Computed values

the reaction SiH3Cl* → SiH2Cl* + H* on Si-terminated IrSi(011) (axes b < a < c) precovered with 4.4 PF3 per nm², 1.57 nm² cell / harmonic transition-state theory on RPBE//rev-vdW-DF2 (remark: the reactant is unbound in this method, so this means little) / log₁₀ of the forward rate constant kf (s⁻¹) at 200 °C 3.4 / log₁₀ of the forward rate constant kf (s⁻¹) at 300 °C 4.6 / log₁₀ of the forward rate constant kf (s⁻¹) at 400 °C 5.5
reaction MoI4* + H* → MoI3* + HI* on Si-terminated tetragonal MoSi2(112) precovered with 7.3 H per nm², cell cross-section 1.24 nm^2 / harmonic transition-state theory on rev-vdW-DF2 (remark: this method missed its lab check on clean surfaces' barriers; the surface itself rearranges; the layer rearranges into a higher form than its reference, and a lower one may exist; it may split as it lands; only an estimate, as no saddle converged; may be too fast, as any rise to the separated fragments isn't counted) / log10 of the forward rate constant in site⁻¹ s⁻¹ at 200 °C and unit coverages -8.7 / log10 of the forward rate constant in site⁻¹ s⁻¹ at 300 °C and unit coverages -5.0 / log10 of the forward rate constant in site⁻¹ s⁻¹ at 400 °C and unit coverages -2.3
bond cleavage in SiH3Cl* yielding SiH2Cl* and H* on the Co/Si-terminated (100) facet of CoSi decorated with Si adatoms at 13.7 nm⁻², cell cross-section 1.17 nm^2 / harmonic transition-state theory on rev-vdW-DF2 (remark: this method missed its lab check on clean surfaces' barriers) / log₁₀ of the forward rate constant kf (s⁻¹) at 200 °C 6.1 / log₁₀ of the forward rate constant kf (s⁻¹) at 300 °C 7.0 / log₁₀ of the forward rate constant kf (s⁻¹) at 400 °C 7.6 / log10 of the backward rate constant in site⁻¹ s⁻¹ at 300 °C and unit coverages -0.5 / log10 of the reaction probability per incident gas molecule at 300 °C -5.1
MoCl* → Mo* + Cl* step on Si-terminated Mo3Si(110) carrying a preadsorbed silicon density of 5.9 per nm², cell cross-section 1.35 nm^2 / harmonic transition-state theory on optB88-vdW//rev-vdW-DF2 (remark: the same calculation in rev-vdW-DF2 missed its lab check on clean surfaces' barriers; the surface itself rearranges) / log₁₀ of the forward rate constant kf (s⁻¹) at 200 °C 9.4 / log₁₀ of the forward rate constant kf (s⁻¹) at 300 °C 9.9 / log₁₀ of the forward rate constant kf (s⁻¹) at 400 °C 10.2
the reaction Si2H6* + F* → SiH3SiH2* + HF* on Ru(0001) precovered with 11.8 F per nm², 1.02 nm² cell / harmonic transition-state theory on r2SCAN+rVV10//rev-vdW-DF2 (remark: the same calculation in rev-vdW-DF2 missed its lab check on clean surfaces' barriers; it may split as it lands; only an estimate, as no saddle converged) / log10 of the forward rate constant in site⁻¹ s⁻¹ at 200 °C and unit coverages 11.8 / log10 of the forward rate constant in site⁻¹ s⁻¹ at 300 °C and unit coverages 12.1 / log10 of the forward rate constant in site⁻¹ s⁻¹ at 400 °C and unit coverages 12.2
reaction Rh(acac)(cod)* + O* → Rh(cyclo[CH2CH2CHCHCH2CHCHCH])(acac)* + OH* on Rh(111) precovered with 5.1 O per nm², 1.57 nm² cell, acac: acetylacetonate, cod: 1,5-cyclooctadiene / harmonic transition-state theory on RPBE//rev-vdW-DF2 (remark: may be too fast, as any rise to the separated fragments isn't counted) / log10 of the forward rate constant in site⁻¹ s⁻¹ at 200 °C and unit coverages 1.6 / log10 of the forward rate constant in site⁻¹ s⁻¹ at 300 °C and unit coverages 3.5 / log10 of the forward rate constant in site⁻¹ s⁻¹ at 400 °C and unit coverages 4.9
loss of one H atom from adsorbed Si3H8 to the Si/Ti-terminated Ti5Si3(0001) surface, leaving SiH3SiHSiH3* and H* / harmonic transition-state theory on rev-vdW-DF2 (remark: this method missed its lab check on barriers; the program warned about an electronic state; it probably has a faster way to split) / log₁₀ of the forward rate constant kf (s⁻¹) at 200 °C 10.4 / log₁₀ of the forward rate constant kf (s⁻¹) at 300 °C 10.9 / log₁₀ of the forward rate constant kf (s⁻¹) at 400 °C 11.2 / log10 of the backward rate constant in site⁻¹ s⁻¹ at 300 °C and unit coverages -2.7 / log10 of the reaction probability per incident gas molecule at 300 °C 0.0
reaction Ni(iPr-amd)2* → Ni(CH3CH(CH3)NC(CH2)NCH(CH3)CH3)(iPr-amd)* + H* on Ni/Si-terminated NiSi(111) precovered with 2.6 H per nm², 1.54 nm² cell, iPr-amd: N,N'-diisopropylacetamidinate / harmonic transition-state theory on optB88-vdW//rev-vdW-DF2 (remark: the same calculation in rev-vdW-DF2 missed its lab check on clean surfaces' barriers; the layer rearranges into a higher form than its reference, and a lower one may exist; the barrier may be far too high, as the path may not begin at the reactant's lowest pose; may be too fast, as any rise to the separated fragments isn't counted) / log₁₀ of the forward rate constant kf (s⁻¹) at 200 °C -4.1 / log₁₀ of the forward rate constant kf (s⁻¹) at 300 °C -1.1 / log₁₀ of the forward rate constant kf (s⁻¹) at 400 °C 0.9